DFT results

tetragonal La2MnRh4Ge3 [P-4m2, #115], neutral missing Rh atom (site 3 of 3), 30-atom supercell; r2SCAN (remark: not the ground state); mean outward relaxation of the nearest neighbours around the defect -0.132 Å; max. displacement of host atoms 0.367 Å